First-principles data

| Crystal | Case | Method | Remark | Result |
|---|---|---|---|---|
| hydrogen interstitial close to the amorphous HfO2/amorphous In3GaZn2O8 interface | 3.0 Å from interface 1 in a-In3GaZn2O8, bonded to 1 O for q = +1 and to 1 Hf + 1 Zn for q = -1 | TASK | one site in one model; one charge is only metastable; the same calculation in HSE06 missed its lab check | +1/0 CTL referenced to the VBM of amorphous In3GaZn2O8 4.46 eV |
| interstitial H near the interface of amorphous Al2O3 on amorphous In3GaZn2O8 | 0.5 Å into the amorphous Al2O3 from interface 2, bonded to 1 O at charge +1, bonded to 1 In + 1 Zn at charge -1 | TASK | one site in one model; one charge is only metastable; its depth differs with its charge; the same calculation in HSE06 missed its lab check | +1/0 CTL referenced to the VBM of amorphous In3GaZn2O8 4.95 eV; +1/-1 CTL referenced to the VBM of amorphous In3GaZn2O8 2.69 eV |